Calculated properties

PET-OMat-S (machine-learned potential) gives VNbC (space group P3m1, #156) a bulk modulus K of 207 GPa. MACE-MPA-0+D3(BJ) (machine-learned potential) predicts that Li4Ta3NbO12 (space group R3) has a bulk modulus K of 124 GPa. MACE-MPA-0 (machine-learned potential) predicts that Al$_4$PtIr$_2$ (space group C2/m, #12) has a bulk modulus K of 93 GPa. PET-OMat-S (machine-learned potential) gives Al$_{10}$MoNb (space group R-3, #148) a bulk modulus K of 105 GPa. r²SCAN gives InMn$_3$C (space group Pm-3m, #221) (remark: doubtful) a bulk modulus K of 132 GPa. SevenNet-l3i5 (machine-learned potential) predicts that Mo$_2$W$_2$Nb (space group Cm, #8) has a bulk modulus K of 259 GPa. MACE-MPA-0+D3(BJ) (machine-learned potential) predicts that BaSrZrTiO6 (space group Pmm2) has a bulk modulus K of 136 GPa. PET-OMAD-S+D3(BJ) (machine-learned potential) predicts that Bi$_2$Sb$_2$SeTe$_5$ (space group R3m, #160) has a bulk modulus K of 46 GPa. MACE-MPA-0 (machine-learned potential) gives Ge3Sn2SiN8 (space group Pm) a bulk modulus K of 160 GPa. MACE-MPA-0 (machine-learned potential) predicts that MgCaGe$_4$O$_{10}$ (space group P1, #1) has a bulk modulus K of 130 GPa. PET-OMat-S (machine-learned potential) gives Ga$_2$Al$_2$P$_3$As (space group Amm2, #38) a bulk modulus K of 75 GPa. SevenNet-0 (machine-learned potential) gives NbTi$_2$Hf$_2$C$_5$ (space group Imm2, #44) a bulk modulus K of 264 GPa.